DFT results

1. PbSi5N8 (space group Pm): DFT-PBEsol average nearest-neighbor distance at the 4-coordinate Pb site 2.081 Å